Ba6Sb2PBr3 (space group C2/m) / r2SCAN+rVV10 / electrons per atom (filled shells, Ba 5p): 6.0 / band centre from the valence band top (filled shells, Ba 5p): -13.21 eV / electrons per atom (filled shells, Sb 5s): 1.8 / band centre from the valence band top (filled shells, Sb 5s): -7.27 eV / electrons per atom (filled shells, Sb 5p): 5.0 / band centre from the valence band top (filled shells, Sb 5p): -0.43 eV
BaMn3P4O14 (space group P21/c) / r2SCAN+U / electrons per atom (filled shells, O 2p): 5.1 / band centre from the valence band top (filled shells, O 2p): -4.18 eV
SnTe3 (space group Cmcm) / r2SCAN+rVV10 / electrons per atom (filled shells, Sn 5s): 1.8 / band centre from the Fermi level (filled shells, Sn 5s): -6.49 eV / electrons per atom (filled shells, Sn 5p): 2.1 / electrons per atom (filled shells, Te 5s): 1.9 / band centre from the Fermi level (filled shells, Te 5s): -11.31 eV / electrons per atom (filled shells, Te 5p): 4.1
lithium iridium hydride Li3IrH6 (space group Pnma) / DFT (r2SCAN) / electrons per atom (filled shells, Ir 5d): 8.2 / band centre from the valence band top (filled shells, Ir 5d): -1.25 eV / electrons per atom (filled shells, H 1s): 1.3 / band centre from the valence band top (filled shells, H 1s): -2.58 eV
intermetallic LaAg2Ga2 (space group I4/mmm) / DFT (r2SCAN) / electrons per atom (filled shells, La 5d): 2.1 / band centre from the Fermi level (filled shells, La 5d): -1.97 eV / electrons per atom (filled shells, La 4f): 0.1 / band centre from the Fermi level (filled shells, La 4f): -1.62 eV / electrons per atom (filled shells, Ag 4d): 9.7 / band centre from the Fermi level (filled shells, Ag 4d): -5.03 eV
cesium mercury platinum chloride Cs2HgPtCl6 (space group I4/mmm) / r2SCAN+rVV10 / electrons per atom (filled shells, Cs 5p): 6.0 / band centre from the valence band top (filled shells, Cs 5p): -7.34 eV / electrons per atom (filled shells, Hg 5d): 9.9 / band centre from the valence band top (filled shells, Hg 5d): -6.65 eV / electrons per atom (filled shells, Pt 5d): 8.6 / band centre from the valence band top (filled shells, Pt 5d): -1.74 eV
strontium rhodium bromide Sr2Rh2Br (space group P63/mmc) / r2SCAN+rVV10 / electrons per atom (filled shells, Rh 4d): 8.5 / band centre from the Fermi level (filled shells, Rh 4d): -2.48 eV / electrons per atom (filled shells, Br 4p): 5.7 / band centre from the Fermi level (filled shells, Br 4p): -5.51 eV
intermetallic Zr2Pd3Ag (space group P4mm) / DFT (r2SCAN) / electrons per atom (filled shells, Zr 4d): 2.9 / band centre from the Fermi level (filled shells, Zr 4d): -2.49 eV / electrons per atom (filled shells, Pd 4d): 9.2 / band centre from the Fermi level (filled shells, Pd 4d): -3.27 eV / electrons per atom (filled shells, Ag 4d): 9.7 / band centre from the Fermi level (filled shells, Ag 4d): -5.36 eV
lanthanum magnesium cobalt germanide LaMgCo2Ge2 (space group P4mm) / DFT (r2SCAN) / electrons per atom (filled shells, La 5d): 2.4 / band centre from the Fermi level (filled shells, La 5d): -2.35 eV / electrons per atom (filled shells, La 4f): 0.2 / band centre from the Fermi level (filled shells, La 4f): -1.61 eV / electrons per atom (filled shells, Co 3d): 8.0 / band centre from the Fermi level (filled shells, Co 3d): -1.88 eV
La8O3N4 (space group C2/m) / DFT (r2SCAN) / electrons per atom (filled shells, N 2p): 3.9 / band centre from the Fermi level (filled shells, N 2p): -2.94 eV
barium aluminum arsenide BaAlAs2 (space group Immm) / r2SCAN+rVV10 / electrons per atom (filled shells, Ba 5p): 6.0 / band centre from the Fermi level (filled shells, Ba 5p): -13.03 eV / electrons per atom (filled shells, Al 3p): 1.9 / electrons per atom (filled shells, As 4s): 1.6 / band centre from the Fermi level (filled shells, As 4s): -10.21 eV / electrons per atom (filled shells, As 4p): 4.1
intermetallic Ni2PtSn (space group P4/mmm) / DFT (r2SCAN) / electrons per atom (filled shells, Ni 3d): 8.9 / band centre from the Fermi level (filled shells, Ni 3d): -1.61 eV / electrons per atom (filled shells, Pt 5d): 9.1 / band centre from the Fermi level (filled shells, Pt 5d): -3.80 eV / electrons per atom (filled shells, Sn 5s): 1.4 / band centre from the Fermi level (filled shells, Sn 5s): -8.46 eV
NaSbCO7S (space group P21) / DFT (r2SCAN) / electrons per atom (filled shells, Sb 5s): 1.7 / band centre from the valence band top (filled shells, Sb 5s): -5.97 eV / electrons per atom (filled shells, Sb 5p): 1.5 / band centre from the valence band top (filled shells, Sb 5p): -3.95 eV / electrons per atom (filled shells, C 2p): 1.4 / band centre from the valence band top (filled shells, C 2p): -5.56 eV
Mg4Zn3Sb2O12 (space group C2/c) / DFT (r2SCAN) / electrons per atom (filled shells, Zn 3d): 9.9 / band centre from the valence band top (filled shells, Zn 3d): -4.19 eV / electrons per atom (filled shells, Sb 5s): 0.7 / band centre from the valence band top (filled shells, Sb 5s): -8.24 eV / electrons per atom (filled shells, Sb 5p): 1.1 / band centre from the valence band top (filled shells, Sb 5p): -4.93 eV
palladium platinum telluride Pd8Pt2Te (space group C2/m) / DFT (r2SCAN) / electrons per atom (filled shells, Pd 4d): 9.3 / band centre from the Fermi level (filled shells, Pd 4d): -2.61 eV / electrons per atom (filled shells, Pt 5d): 9.0 / band centre from the Fermi level (filled shells, Pt 5d): -2.85 eV / electrons per atom (filled shells, Te 5s): 1.7 / band centre from the Fermi level (filled shells, Te 5s): -12.65 eV
intermetallic MgRhPtIn (space group F-43m) / DFT (r2SCAN) / electrons per atom (filled shells, Rh 4d): 8.7 / band centre from the Fermi level (filled shells, Rh 4d): -2.40 eV / electrons per atom (filled shells, Pt 5d): 9.2 / band centre from the Fermi level (filled shells, Pt 5d): -3.76 eV / electrons per atom (filled shells, In 5s): 1.2 / band centre from the Fermi level (filled shells, In 5s): -6.98 eV
intermetallic Y2CoSn4 (space group Amm2) / DFT (r2SCAN) / electrons per atom (filled shells, Y 4d): 2.2 / band centre from the Fermi level (filled shells, Y 4d): -2.28 eV / electrons per atom (filled shells, Co 3d): 8.1 / band centre from the Fermi level (filled shells, Co 3d): -1.62 eV / electrons per atom (filled shells, Sn 5s): 1.4 / band centre from the Fermi level (filled shells, Sn 5s): -7.67 eV
potassium calcium zirconium selenide K2CaZrSe4 (space group P2/m) / r2SCAN+rVV10 / electrons per atom (filled shells, K 3p): 6.0 / band centre from the valence band top (filled shells, K 3p): -13.54 eV / electrons per atom (filled shells, Zr 4d): 2.5 / electrons per atom (filled shells, Se 4p): 5.0 / band centre from the valence band top (filled shells, Se 4p): -1.89 eV
terbium gold aluminum silicide Tb2AuAl6Si4 (space group R-3m) / DFT (r2SCAN) / electrons per atom (filled shells, Si 3p): 3.2 / band centre from the Fermi level (filled shells, Si 3p): -3.46 eV
magnesium rhodium phosphide MgRh2P2 (space group I4/mmm) / DFT (r2SCAN) / electrons per atom (filled shells, Rh 4d): 8.4 / band centre from the Fermi level (filled shells, Rh 4d): -3.66 eV / electrons per atom (filled shells, P 3p): 3.6 / band centre from the Fermi level (filled shells, P 3p): -5.80 eV
BaSiF6 (space group R-3m) / DFT (r2SCAN) / electrons per atom (filled shells, Ba 5p): 6.0 / band centre from the valence band top (filled shells, Ba 5p): -8.67 eV / electrons per atom (filled shells, Si 3p): 0.6 / band centre from the valence band top (filled shells, Si 3p): -4.26 eV / electrons per atom (filled shells, F 2p): 5.7 / band centre from the valence band top (filled shells, F 2p): -2.14 eV
intermetallic LaPt3Sn (space group P4mm) / DFT (r2SCAN) / electrons per atom (filled shells, Sn 5s): 1.4 / band centre from the Fermi level (filled shells, Sn 5s): -8.22 eV / electrons per atom (filled shells, Sn 5p): 2.7 / band centre from the Fermi level (filled shells, Sn 5p): -3.66 eV
potassium chromium oxide KCr4O8 (space group I4/m) / r2SCAN+U / electrons per atom (filled shells, K 3p): 6.0 / band centre from the Fermi level (filled shells, K 3p): -13.09 eV / electrons per atom (filled shells, Cr 3d): 4.0 / band centre from the Fermi level (filled shells, Cr 3d): -3.39 eV / electrons per atom (filled shells, O 2p): 4.9 / band centre from the Fermi level (filled shells, O 2p): -3.98 eV
palladium platinum antimonide Pd2Pt4Sb (space group P1) / DFT (r2SCAN) / electrons per atom (filled shells, Sb 5p): 3.0 / band centre from the Fermi level (filled shells, Sb 5p): -5.53 eV
Th2CuSi3 (space group P-6m2) / DFT (r2SCAN) / electrons per atom (filled shells, Si 3p): 2.8 / band centre from the Fermi level (filled shells, Si 3p): -3.48 eV
Sr2CrCO3F5 (space group P21/c) / r2SCAN+U / electrons per atom (filled shells, F 2p): 5.7 / band centre from the valence band top (filled shells, F 2p): -3.75 eV
intermetallic La2Mg4CoPd (space group Amm2) / DFT (r2SCAN) / electrons per atom (filled shells, La 5d): 2.8 / band centre from the Fermi level (filled shells, La 5d): -1.74 eV / electrons per atom (filled shells, La 4f): 0.2 / band centre from the Fermi level (filled shells, La 4f): -1.34 eV / electrons per atom (filled shells, Co 3d): 7.9 / band centre from the Fermi level (filled shells, Co 3d): -2.14 eV
CuMnRuO6 (space group C2/c) / r2SCAN+U / electrons per atom (filled shells, Cu 3d): 9.1 / band centre from the Fermi level (filled shells, Cu 3d): -3.92 eV / electrons per atom (filled shells, Mn 3d): 4.8 / band centre from the Fermi level (filled shells, Mn 3d): -4.46 eV / electrons per atom (filled shells, Ru 4d): 5.5 / band centre from the Fermi level (filled shells, Ru 4d): -4.80 eV
intermetallic YAu9Zn3 (space group C2/m) / DFT (r2SCAN) / electrons per atom (filled shells, Y 4d): 2.1 / band centre from the Fermi level (filled shells, Y 4d): -3.22 eV / electrons per atom (filled shells, Au 5d): 9.8 / band centre from the Fermi level (filled shells, Au 5d): -4.72 eV / electrons per atom (filled shells, Zn 3d): 10 / band centre from the Fermi level (filled shells, Zn 3d): -7.83 eV
intermetallic TiIrSn (space group Pnma) / DFT (r2SCAN) / electrons per atom (filled shells, Ti 3d): 2.9 / band centre from the Fermi level (filled shells, Ti 3d): -2.16 eV / electrons per atom (filled shells, Ir 5d): 8.1 / band centre from the Fermi level (filled shells, Ir 5d): -3.35 eV / electrons per atom (filled shells, Sn 5s): 1.4 / band centre from the Fermi level (filled shells, Sn 5s): -8.54 eV
intermetallic Fe3Ni3Ir2 (space group Immm) / DFT (r2SCAN) / electrons per atom (filled shells, Fe 3d): 6.6 / band centre from the Fermi level (filled shells, Fe 3d): -3.19 eV / electrons per atom (filled shells, Ni 3d): 8.8 / band centre from the Fermi level (filled shells, Ni 3d): -2.19 eV / electrons per atom (filled shells, Ir 5d): 8.0 / band centre from the Fermi level (filled shells, Ir 5d): -3.63 eV
rubidium bismuth plutonium oxide Rb4BiPu3O12 (space group P-1) / r2SCAN+U / electrons per atom (filled shells, Rb 4p): 5.9 / band centre from the valence band top (filled shells, Rb 4p): -9.49 eV / electrons per atom (filled shells, Bi 6s): 1.7 / band centre from the valence band top (filled shells, Bi 6s): -8.30 eV / electrons per atom (filled shells, Bi 6p): 1.3 / band centre from the valence band top (filled shells, Bi 6p): -3.78 eV